Simulation summary

compound & symmetry & case & method & remark & result \\
\hline
CoNaO$_{2}$ & C2/m & - & DFT (PBE) & - & near-Fermi-level density of states (DOS, window half-width ≈ 0.2 eV) 0.579 states/eV per atom; Fermi velocity averaged over the Fermi surface 1.031 10⁵ m/s; spin polarisation near the Fermi level -95.10 %; largest single-site spin moment (m$_{max}$) 1.616 μ_B \\
Fe$_{2}$MnPt & P3m1 & on the lattice of MnFe2Co & DFT (PBEsol) & doubtful & near-Fermi-level density of states (DOS, window half-width ≈ 0.2 eV) 0.983 states/eV per atom; Fermi velocity averaged over the Fermi surface 3.519 10⁵ m/s \\
MoNbSe$_{4}$ & Cm & -1.5% uniaxial strain along [100] & r2SCAN+D3(BJ) & - & near-Fermi-level density of states (DOS, window half-width ≈ 0.2 eV) 0.543 states/eV per atom; ΔE vs. the undeformed cell 0.958 meV atom⁻¹; uniaxial stress (+ tensile, − compressive) -0.859 GPa \\
Mo3CrN4 & P-6m2 & +0.8% biaxial strain in the (0001) plane & DFT (PBE) & - & near-Fermi-level density of states (DOS, window half-width ≈ 0.2 eV) 0.561 states/eV per atom; ΔE vs. the undeformed cell 2.488 meV atom⁻¹; ⟨σ$_{∥}$⟩ (tension positive) 5.180 GPa \\
CeGa$_{6}$Pd & P4/mmm & -3% biaxial strain in the (100) plane & optB88-vdW & doubtful: the average over energy may be far from the value at the Fermi level itself, and can even change the other way & near-Fermi-level density of states (DOS, window half-width ≈ 0.2 eV) 0.884 states/eV per atom \\
As$_{2}$F$_{2}$SbV & P$\bar{6}$m2 & -1.5% biaxial strain in the (0001) plane & PBE+D3(BJ) & - & near-Fermi-level density of states (DOS, window half-width ≈ 0.2 eV) 0.335 states/eV per atom; ΔE vs. the undeformed cell 5.357 meV atom⁻¹; ⟨σ$_{∥}$⟩ (tension positive) -3.276 GPa \\
ordered Si$_{0.5}$Ge$_{0.25}$Sn$_{0.25}$ & Pmm2 & - & rSCAN & - & near-Fermi-level density of states (DOS, window half-width ≈ 0.2 eV) 0.086 states/eV per atom \\
GaSb$_{2}$Sc & R$\bar{3}$m & - & r2SCAN+rVV10 & - & near-Fermi-level density of states (DOS, window half-width ≈ 0.2 eV) 0.548 states/eV per atom; Fermi velocity averaged over the Fermi surface 6.356 10⁵ m/s \\
Hf5CN4 & R-3m & - & DFT (PBE) & - & near-Fermi-level density of states (DOS, window half-width ≈ 0.2 eV) 0.278 states/eV per atom \\
Al$_{2}$LaO$_{6}$Ti & Imm2 & on the lattice of LaYAl2O6 & DFT (PBEsol) & - & near-Fermi-level density of states (DOS, window half-width ≈ 0.2 eV) 0.201 states/eV per atom; spin polarisation near the Fermi level 99.98 %; largest single-site spin moment (m$_{max}$) 0.874 μ_B \\
NbWO4 & Cmmm & +1.6% biaxial strain in the (001) plane & AM05 & doubtful: the average over energy may be far from the value at the Fermi level itself, and can even change the other way & near-Fermi-level density of states (DOS, window half-width ≈ 0.2 eV) 0.485 states/eV per atom \\
B33 ZrNi & Cmcm & - & DFT (PBEsol) & - & near-Fermi-level density of states (DOS, window half-width ≈ 0.2 eV) 0.704 states/eV per atom; Fermi velocity averaged over the Fermi surface 3.106 10⁵ m/s \\
rock-salt ZrN & Fm-3m & -2.4% uniaxial strain along [110] & optB88-vdW & - & near-Fermi-level density of states (DOS, window half-width ≈ 0.2 eV) 0.332 states/eV per atom; Fermi velocity averaged over the Fermi surface 9.935 10⁵ m/s; ΔE vs. the undeformed cell 7.026 meV atom⁻¹; uniaxial stress (+ tensile, − compressive) -7.922 GPa \\
NbS$_{2}$Se$_{2}$W & P3m1 & +2.4% biaxial strain in the (0001) plane & PBE+D3(BJ) & - & near-Fermi-level density of states (DOS, window half-width ≈ 0.2 eV) 0.491 states/eV per atom \\
AsNb & Fm$\bar{3}$m & - & DFT (PBE) & - & near-Fermi-level density of states (DOS, window half-width ≈ 0.2 eV) 0.877 states/eV per atom; Fermi velocity averaged over the Fermi surface 5.413 10⁵ m/s \\
Al$_{2}$Co$_{2}$Cu & R$\bar{3}$m & -2.4% biaxial strain in the (0001) plane & DFT (PBEsol) & - & near-Fermi-level density of states (DOS, window half-width ≈ 0.2 eV) 1.134 states/eV per atom; spin polarisation near the Fermi level -52.24 %; largest single-site spin moment (m$_{max}$) 1.032 μ_B \\
AlCTaZr & P$\bar{3}$m1 & - & DFT (PBEsol) & - & near-Fermi-level density of states (DOS, window half-width ≈ 0.2 eV) 0.335 states/eV per atom \\
NbS$_{4}$Sn & P2/m & at 4 GPa & DFT-LDA & - & near-Fermi-level density of states (DOS, window half-width ≈ 0.2 eV) 0.416 states/eV per atom \\
TaSi3C3Sn & R3m & - & vdW-DF-cx & - & near-Fermi-level density of states (DOS, window half-width ≈ 0.2 eV) 0.415 states/eV per atom \\
PrAlO$_{2}$S & P4/mmm, tetragonal & - & DFT (PBE) & doubtful & near-Fermi-level density of states (DOS, window half-width ≈ 0.2 eV) 1.281 states/eV per atom \\
CHfN$_{4}$Ti$_{4}$ & R3m & -0.75% biaxial strain in the (0001) plane & DFT (PBEsol) & - & near-Fermi-level density of states (DOS, window half-width ≈ 0.2 eV) 0.357 states/eV per atom; ΔE vs. the undeformed cell 1.903 meV atom⁻¹; ⟨σ$_{∥}$⟩ (tension positive) -4.101 GPa \\
Mn$_{2}$S$_{5}$SbV & - & 2D form & DFT (PBE) & - & near-Fermi-level density of states (DOS, window half-width ≈ 0.2 eV) 0.517 states/eV per atom; spin polarisation near the Fermi level 54.73 %; largest single-site spin moment (m$_{max}$) 3.969 μ_B \\
NbSeTe & P$\bar{6}$m2 & - & DFT-LDA & - & near-Fermi-level density of states (DOS, window half-width ≈ 0.2 eV) 1.062 states/eV per atom \\
BiPbSbSn & R3m & - & DFT (PBE) & - & near-Fermi-level density of states (DOS, window half-width ≈ 0.2 eV) 0.538 states/eV per atom; Fermi velocity averaged over the Fermi surface 6.480 10⁵ m/s \\